formula; space group; method; result
Hf-Rh-Pd-Zn compound HfRhPdZn; I-4m2; r²SCAN; mean imaginary dielectric constant ε₂ due to interband transitions at wavelengths of 800 to 2500 nm 23
Rb2AgNp3O12; R-3m; r²SCAN shifted to the HSE06 gap; "RI at 589 nm (polarization ⊥ c) 2.38; RI at 589 nm (along c) 2.23"
lanthanum indium gallium oxide (La3In2Ga3O12); Ia-3d; r²SCAN; calculated electronic band gap 3.5 eV
BaIn2Ga2; I4/mmm; r²SCAN; "ε2 at 3 eV excluding the intraband (Drude) term 15; ε2 at 5 eV excluding the intraband (Drude) term 4.6"
chromium palladium silicide (CrPd2Si3); Pmc21; r²SCAN; "shear modulus G 86.2 GPa; modulus of elasticity 223 GPa; Poisson's coefficient ν 0.29; ρ 7.06 g/cc; bulk modulus (K) 177 GPa; universal anisotropy index A^U 0.81"
C6H16Cl2GeP2; C2/c; r²SCAN+rVV10; elastic stiffness C46 -1.6 GPa
Y3Mg3RhCuAl; P-6; r²SCAN; K0 65 GPa
Ti-V-Ga compound Ti3VGa2; P-3m1; r²SCAN; "average net Bader charge per Ti atom 1.00 e; average net Bader charge per V atom 0.13 e; average net Bader charge per Ga atom -1.56 e"
SrMn(PO4)2; P-1; HSE; calculated minimum direct band gap 2.15 eV
RaNb2Xe5F22; Fmmm; r²SCAN; "Vzz at the Ra nucleus 14.4 ×10²¹ V/m²; EFG asymmetry parameter η at the Ra site 0.10; Vzz at the Nb nucleus 3.10 ×10²¹ V/m²; EFG asymmetry parameter η at the Nb site 0.01; unsigned quadrupole coupling constant (QCC) of Nb 24.0 MHz; highest ν_NQR(Nb) 3.99 MHz"
rubidium vanadium sulfide (RbVS2); C2/c; r²SCAN+rVV10; "Vzz at the Rb nucleus 2.21 ×10²¹ V/m²; EFG asymmetry parameter η at the Rb site 0.31; unsigned quadrupole coupling constant (QCC) of Rb 7.13 MHz; highest ν_NQR(Rb) 3.62 MHz"
iridium palladium germanide (IrPdGe2); P21/m; r²SCAN; "average net Bader charge per Ir atom -0.71 e; average net Bader charge per Pd atom -0.30 e; average net Bader charge per Ge atom 0.50 e"
Sr2PdAlO6; R-3m; r²SCAN; "saturation magnetisation μ_0M_s 0.096 T; spin polarization at the Fermi level -100 %"
lanthanum zinc indium selenide (La2ZnInSe5); Cmc21; r²SCAN+rVV10; "number of 5d electrons per lanthanum atom in filled states 1.8; number of 4f electrons per lanthanum atom in filled states 0.2; occupied La 4f band center relative to the Fermi level -2.72 eV; number of 3d electrons per zinc atom in filled states 10; occupied Zn 3d band center relative to the Fermi level -7.92 eV; number of 5s electrons per indium atom in filled states 1.4"
Mn-Rh-Pt compound Mn6RhPt; P4/mmm; r²SCAN; "ε2 at 3 eV excluding the intraband (Drude) term 16; ε2 at 5 eV excluding the intraband (Drude) term 8.9"
Ti4Cr2Ga3C3; C2/c; r²SCAN; "number of 4p electrons per gallium atom in filled states 2.3; occupied Ga 4p band center relative to the Fermi level -3.15 eV; number of 2p electrons per carbon atom in filled states 3.3; occupied C 2p band center relative to the Fermi level -4.09 eV"
C10H12MoO2S4; P-1; r²SCAN+rVV10; V/N 12 A^3/atom
InI2Br; P-1; HSE; "calculated minimum direct band gap 2.74 eV; calculated Eg^SOC 2.45 eV; calculated smallest direct gap including spin–orbit coupling (SOC) 2.60 eV"
Y-Pt-Ag compound Y3Pt8Ag; R3m; r²SCAN; density of electronic states at εF 0.53 per eV per atom
barium hafnium selenide (BaHfSe3); P63/mmc; r²SCAN+rVV10; V/N 28 A^3/atom
Tl2HAsO4; P1; r²SCAN shifted to the HSE06 gap; "threshold energy for direct absorption of 1 per micrometer 4.26 eV; calculated absorption onset relative to the band gap 0.73 eV; threshold energy for direct absorption of 10 per micrometer 4.47 eV; absorption coefficient at 589 nm from direct transitions 0.00 per μm; ideal solar conversion efficiency of a 0.5 micron thick PV cell without phonon-assisted absorption 0.0 %"
gallium aluminum oxide (Ga4Al2O9); P-3c1; r²SCAN; "number of 4s electrons per gallium atom in filled states 0.5; band center ε_4s − E_VBM of occupied Ga states -5.58 eV; number of 4p electrons per gallium atom in filled states 0.7; band center ε_4p − E_VBM of occupied Ga states -3.51 eV; number of 3p electrons per aluminum atom in filled states 0.6; band center ε_3p − E_VBM of occupied Al states -3.44 eV"
Cu3OF5; P-1; r²SCAN; "B/G 2.39; longitudinal wave velocity 5.16 km/s; transverse elastic wave velocity vt 2.67 km/s; vm 2.99 km/s; T_Debye 401 K; minimum lattice thermal conductivity κ_min 1.2 W/(m·K)"
Ho(SeO3)F; P21/c; r²SCAN; "hole effective mass mh* at 10° from the (001) normal 1.6 m_e; effective hole mass parallel to b 7.5 m_e; hole effective mass at 10 degrees from the crystallographic a direction 9.0 m_e"